Computed values

formula & symmetry & functional & remark & enthalpy of mixing ΔH$_{mix}$ from the P2/m end members ZrSnS$_4$ and HfSnS$_4$ [meV/atom] \\
\hline
HfZrSn$_2$S$_8$ & C2/m & r2SCAN-L & doubtful: it includes the strain energy of another functional's geometry & 0.238 \\